With a mean-field microkinetic model on r²SCAN+rVV10//rev-vdW-DF2 (worse than guessing on published processes), we obtain for thermal ALD of Mo3Si on Si-terminated Mo3Si(110) from Mo((CH3)3CN)2(N(CH3)2)2, then SiH4 (doses: 10 Pa for 2 s then 100 Pa for 10 s, with 5 s purges) (remark: this model missed its lab check; growth from the precursor alone may be false; the model has no sink for the precursor's carbon, so any that stays limits growth; saturation is unsure, as dense layers rebuild the surface; no growth of Mo3Si, with solid Si3N4 favoured; that may be false, as this functional puts deposition too far uphill) a net Mo growth per cycle (200 °C) of 0.00 atoms/nm² and a net Si growth per cycle (200 °C) of 0.00 atoms/nm².